{"formula": "MgB2SeS3", "sg": "Cm", "xc": "B3LYP+SOC", "remark": "doubtful: it includes the strain energy of another functional's geometry", "energy of mixing from MgB2S4 and MgB2Se4 in the I4/m structure [meV/atom]": 3.999}